Within DFT-LDA, MgLa2NiIn (space group P4/mmm) (+4.5% shear strain between [110] and [001]) is found to have a DOS within ~0.2 eV of EF of 0.809 states/eV per atom.
Within HSE06 hybrid DFT, bcc Sn (space group Im-3m) is found to have a DOS within ~0.2 eV of EF of 0.512 states/eV per atom and an average vF of 16.64 10⁵ m/s.
Within r2SCAN meta-GGA, MoNiAg2Al6 (space group Amm2, #38) (at 3 GPa) is found to have a DOS within ~0.2 eV of EF of 0.282 states/eV per atom.
Within MS-PBEl, H-phase Ti2AlC (uniaxial strain ∥ [0001]: +2%, transverse dimensions constant) is found to have a DOS within ~0.2 eV of EF of 0.343 states/eV per atom.